DFT results

orthorhombic Tl2Cu2GeSe4 (space group Ibam) / r2SCAN+rVV10 / D_calc 7.19 g/cm3 / energy relative to competing phases 18 meV/atom / energy of cohesion 3.43 eV atom⁻¹
tetragonal CdBeS2 (space group I-42d) / r2SCAN meta-GGA / D_calc 4.04 g/cm3 / energy relative to competing phases 35 meV/atom / energy of cohesion 3.67 eV atom⁻¹